Calculated properties

With MACE-MPA-0 (machine-learned potential), we obtain for Fe2Ni (Immm) (+1% biaxial strain in the (010) plane) an energy relative to the unstrained cell of 0.710 meV/atom and a mean in-plane stress, positive in tension of 0.891 GPa.
With r2SCAN, we obtain for MgZnSSe (Pm) (-0.8% biaxial strain in the (001) plane) an energy relative to the unstrained cell of 0.995 meV/atom and a mean in-plane stress, positive in tension of -0.898 GPa.
With MEAM (force field), we obtain for MoPd4 (I4/m) (+1% biaxial strain in the (001) plane) an energy relative to the unstrained cell of 1.490 meV/atom and a mean in-plane stress, positive in tension of 1.544 GPa.
Calculations on HfOSe (P4/nmm) (-2.25% biaxial strain in the (110) plane, other dimensions held) with r2SCAN yield an energy relative to the unstrained cell of 17.72 meV/atom and a mean in-plane stress, positive in tension of -9.023 GPa.
Calculations on ordered Ge0.375Sn0.375Si0.25 (Cm) (+1% biaxial strain in the (001) plane) with MACE-MPA-0 (machine-learned potential) yield an energy relative to the unstrained cell of 1.151 meV/atom and a mean in-plane stress, positive in tension of 0.686 GPa.
Calculations on ordered LaIr2Ge0.5Si1.5 (P-4m2) (-3.6% biaxial strain in the (001) plane, other dimensions held) with N12 yield an energy relative to the unstrained cell of 64.12 meV/atom and a mean in-plane stress, positive in tension of -17.59 GPa.
Calculations on PNO2F6 (C2/m) (+2% biaxial strain in the (001) plane) with rev-vdW-DF2 yield an energy relative to the unstrained cell of -0.163 meV/atom and a mean in-plane stress, positive in tension of 0.644 GPa.
Calculations on HfV3O6 (R-3) (-0.8% biaxial strain in the (0001) plane) with PBEsol yield an energy relative to the unstrained cell of 1.441 meV/atom and a mean in-plane stress, positive in tension of -2.179 GPa.
Calculations on Ga2Al2NP3 (Cm) (-1% biaxial strain in the (100) plane) with PBEsol yield an energy relative to the unstrained cell of 2.539 meV/atom and a mean in-plane stress, positive in tension of -2.373 GPa.
Calculations on La2STeH2 (P-3m1) (+3% uniaxial strain along [1-100], other dimensions held) with PBEsol yield an energy relative to the unstrained cell of 7.664 meV/atom and a uniaxial stress, positive in tension of 4.073 GPa.
Calculations on PbHfS3 (R3c) (-1.6% biaxial strain in the (0001) plane) with PET-OMat-S (machine-learned potential) yield an energy relative to the unstrained cell of 4.747 meV/atom and a mean in-plane stress, positive in tension of -1.962 GPa.
Calculations on Hf3VCo4 (P4/mmm) (+1% biaxial strain in the (001) plane) with SevenNet-l3i5 (machine-learned potential) yield an energy relative to the unstrained cell of 1.303 meV/atom and a mean in-plane stress, positive in tension of 1.474 GPa.